Ge3MoRu4 (I4/mmm) by r2SCAN -> magnetization M 0.22 μ_B/atom
AlLiO6Ti2 (Pmm2) by r2SCAN -> formation energy from the elements -2.95 eV per atom